First-principles data

bct Sn in I4/mmm by SevenNet-l3i5 (machine-learned potential) => stiffness matrix element C44 1.41 GPa, ν (Hill average) 0.469, polycrystalline longitudinal sound velocity 2.637 km/s, vt (polycrystal) 0.638 km/s, Debye temperature ΘD from the average sound velocity 71.34 K; vs observed: Sn (I41/amd): transverse speed of sound 1.67 km/s (298 K); Sn (phase not stated): longitudinal speed of sound 3.32 km/s (bulk (plate) velocity), Debye temperature 200 K (low-temperature limit); Sn (tetragonal, I41/amd): Poisson's ratio 0.33 (298 K)
Ca3LaSe4 in No. 65 by PBEsol => average volume per atom 25.8 A^3/atom
CH6BF4N3 in R3m, at 3 GPa by HISS => conduction-band effective mass 1.86 mₑ
Sr2PbO2S2 in No. 12 by MACE-MPA-0 (machine-learned potential) => average volume per atom 21.8 A^3/atom
MnAlSn in No. 129 by PBEsol => ρ 6.591 g/cc, mean nearest-neighbour distance 2.622 angstrom, a 4.059 angstrom, lattice parameter c 6.136 angstrom, Sn-site bond length averaged over the 9 nearest neighbours 2.800 angstrom
IrRhSi2 in P21/m by OFR2 (remark: doubtful: the average over energy may be far from the value at the Fermi level itself, and can even change the other way) => density of states within about 0.2 eV of the Fermi energy 0.350 states/eV per atom
WVS4 in No. 35 by LDA => density of states within about 0.2 eV of the Fermi energy 0.481 states/eV per atom
SOBr2 in P21/m by r2SCAN+D3(BJ) => computed minimum vertical band gap 2.759 eV